DFT results

Calculations on BaCaMg4Sb4 (Cmmm) with DFT (r2SCAN) (remark: doubtful) yield an average electron effective mass of 0.27 m_0.